formula & space group & system & theory & remark & result & experiment \\
\hline
HfZr2Ru3Fe3Si3 & Imm2, No. 44 & - & r²SCAN+rVV10 & doubtful & m_e* 0.74 m₀ & - \\
SrBeSbH & P3m1, No. 156 & uniaxial [0001] strain of -1.5% & DFT (PBEsol) & - & calculated VBM–CBM gap 1.36 eV & - \\
CaMgPH & R-3m, No. 166 & biaxially strained by -1% in the (11-20) plane & HSE03 & - & calculated minimum direct band gap 2.921 eV; energy difference ΔE with respect to the unstrained lattice 1.264 meV atom⁻¹; average in-plane stress (tensile positive) -1.111 GPa & - \\
ordered Sr0.8Ba0.2O & I4/mmm, No. 139 & - & PBEsol+D3(BJ) & - & volume per atom 17.2 Å³/atom & - \\
8H-SiC & - & uniaxial [0001] strain of -1.5% & GFN1-xTB (tight binding) & - & calculated VBM–CBM gap 2.12 eV & unstrained SiC (8H, P63mc): band gap = 2.86 eV (indirect, exciton gap) \\
InGa2P3 & Cmc2_1, No. 36 & biaxially strained by +2.4% in the (100) plane & HSE06 hybrid DFT & - & calculated minimum direct band gap 1.679 eV & - \\
ReFeCo & P3m1, No. 156 & - & DFT-LDA & - & net spin moment 0.72 μB/atom & - \\
YLuV2Se8 & I-4, No. 82 & (001) in-plane biaxial strain of +1.5%, no out-of-plane cell relaxation & r2SCAN meta-GGA & without LO-TO splitting & highest-frequency Γ mode without LO–TO splitting 336 cm-1 & - \\
KLi2F3 & Immm, No. 71 & biaxially strained by -0.8% in the (010) plane & r2SCAN meta-GGA & - & lowest optical phonon frequency at Γ (imaginary shown as negative) 136.7 cm-1 & - \\
GeSiO4 & I41md & - & r2SCAN meta-GGA & - & lowest optical phonon frequency at Γ (imaginary shown as negative) 199.5 cm-1; mean κ_lat (T = 300 K) 33.28 W/(m K); lattice thermal conductivity perpendicular to the c axis at 300 K 29.55 W/(m K); κ_ph ∥ c at 300 K 40.76 W/(m K); isotopically pure lattice thermal conductivity κ_pure at 300 K, averaged over x, y and z 34.52 W/(m K) & - \\
Na3AsS4 & I-43m, No. 217 & - & PET-MAD-S 1.6+D3(BJ) (machine-learned potential) & - & volume per atom 21.0 Å³/atom & - \\
Li2InGaS4 & I-4, No. 82 & - & HSE06 hybrid DFT & - & calculated minimum direct band gap 3.689 eV & - \\
SrSbH & R3m, No. 160 & - & DFT-LDA & doubtful: the gap is so narrow that the bands may be inverted & m_e* 0.33 m₀ & - \\
CoCuAl2 & Pmc21 & - & r2SCAN meta-GGA & - & resistivity ρ at 300 K 17.2 μΩ-cm & - \\
Sr3YSi4 & Cm & - & DFT (PBEsol) & - & density of electronic states g(E) within roughly 0.4 eV on either side of the Fermi level 0.541 states/eV per atom; alloy formation enthalpy from the Cmcm parent compounds YSi and SrSi 67.97 meV atom⁻¹ & - \\
TiAg3 & P6_3/mmc, No. 194 & biaxially strained by +1% in the (0001) plane & HSE06 hybrid DFT & doubtful & volume per atom 18.0 Å³/atom & - \\